{"compound": "Ni solute atom at a CSL interface of Rh(111) and Ti(0001)", "system": "one solute atom per 1.00 nm², matched at 16:13 surface cells, rotated by 13.9°, Ti strained by 1.6% and 1.6%", "method": "r²SCAN", "remark": "not checked against measurements; an idealized interface, with no sites tried inside the Ti; a lower structure may exist", "minimum segregation energy over all sites, relative to a substitutional site in bulk Rh (negative if bound) [eV]": -0.15}